r2SCAN+rVV10 with HSE06 band edges gives F replacing Se (F(Se)) in HgZnSe₂ in #33 (site 4a at 0.07 0.61 0.65, in the growth that favours it most) a formation energy with Fermi level in mid gap of 0.76 eV.